Calculated properties

one-shot HSE06 on r2SCAN+rVV10 orbitals and geometries run on vacuum-separated HfO2 (001) slab containing 6 cation planes and constructed from the antipolar orthorhombic structure (space group Pbca), hkl with respect to a = 10.0 Å, b = 5.2 Å, c = 5.0 Å, bare surfaces, 1 Si on Hf sites per 52 Å² supercell, dopants at the film centre (remark: not checked against measurements) finished: reaction energy for Si doping from alpha-cristobalite, expelling monoclinic-phase HfO2 = 2.277 eV per Si
r2SCAN on r2SCAN+rVV10 geometries run on a free-standing (101) film of 6 cation layers cut from tetragonal (P42/nmc) Hf0.5Zr0.5O2, indexed on a 3.6 × 3.6 × 5.2 Å cell, Hf and Zr in alternate planes, 1×2 cell, bare, doped with 1 Si for Hf per 90 Å² cell, dopants in the outermost cation layer at the face with the lower vacuum level before doping (remark: not checked against measurements) finished: reaction energy for Si doping from alpha-cristobalite, expelling monoclinic-phase HfO2 = 0.486 eV per Si, vacuum-level shift on doping at the face where the level was initially higher minus that at the face where it was initially lower = -0.33 eV
LDA on r2SCAN+rVV10 geometries run on a free-standing (101) film of 6 cation layers cut from tetragonal (P42/nmc) ZrO2, indexed on a 3.6 × 3.6 × 5.2 Å cell, with 2 H2O taken up on each face, doped with 1 Si for Zr per 45 Å² cell, dopants in the outermost cation layer (remark: not checked against measurements) finished: reaction energy for Si doping from alpha-cristobalite, expelling monoclinic-phase ZrO2 = -0.152 eV per Si